Computed values

LDA run on trigonal NbW3Se5Te3 (P3m1), [0001] axis strained uniaxially by +3% finished: density of states N(E) averaged over approximately E_F ± 0.4 eV = 0.280 states/eV per atom
r2SCAN+rVV10 run on triclinic C4N5Te3 (P-1), at p = 4.5 GPa finished: density of states N(E) averaged over approximately E_F ± 0.4 eV = 0.177 states/eV per atom